With DD-RSH-CAM, we obtain for the point defect $\mathrm{Mg_{i}}$ in diamond cubic Si (space group Fd$\bar{3}$m) a nearest-neighbour Mg–Si distance, charge state +2 of 2.49 angstrom.